DFT results

[DFT-LDA] AgAlGeS4 (I-4), +2% uniaxial strain along [001]: cell volume per atom = 21 A^3/atom
[GGA-PBEsol] Gd₃Te₂F₄ (I4/mmm): speed of sound (shear waves, polycrystal) = 1.989 km/s, Debye characteristic temperature from elastic data = 248.6 K
[DFT-LDA] Ag₅Te₂Se (C2/c): computed energy gap = 0.0 eV
[HSE] Mn₆GaGe (P6̄m2): density of states N(E) averaged over approximately EF ± 0.2 eV = 0.487 states/eV per atom, spin polarisation in the vicinity of the Fermi level = -52.61 %, largest on-site spin moment = 4.296 Bohr magnetons
[DFT-LDA] MgZn2O3 (P-3m1) (remark: doubtful: it includes the strain energy of another functional's geometry): formation energy = -2.1 eV/atom
[BEEF-vdW] PtV₂SnS₈ (P2/m) (remark: doubtful: it relaxed to a cell whose proportions differ from the given one's by over 8%): formation energy = -0.6 eV/atom
[r²SCAN] Nb₃W₆Mo₂ (C2/m): cell volume per atom = 16 A^3/atom
[GGA-PBEsol] Sn6Ge5Si5 (P3m1): formation energy = 0.1 eV/atom
[GGA-PBEsol] Hg3MgS2Se2 (Cmm2) (remark: doubtful: two programs disagree under PBEsol): Im(ñ) at 589 nm = 0.738
[GGA-PBEsol] SnGa₄S₇ (Pc), ε_biax = -1% in the (001) plane: effective mass of electrons = 0.38 m₀
[DD-r2SCANH] ordered AlP₀.₆₂₅As₀.₃₇₅ (Amm2): computed energy gap = 2.4 eV
[GGA-PBEsol] Fe₃Pt₂Pd₃ (P4̄m2): cell volume per atom = 14 A^3/atom
[DD-RSH-CAM+SOC] Sb2Se2Te (R-3m), -2% uniaxial strain along [11-20]: computed Eg^dir = 0.505 eV
[DSH] C₂₁H₁₂OSe₂ (P2/c) (remark: doubtful: the cells may differ in a second way, such as a distortion that only some of them made, so their differences needn't come from the stated change): computed energy gap = 2.2 eV
[EAM (force field)] PdNi2 (P-3m1) (remark: without LO-TO splitting): highest Γ-point phonon frequency = 259 cm-1
[r²SCAN] Sr3NiNb2O9 (P-3m1): effective mass of electrons = 0.99 m₀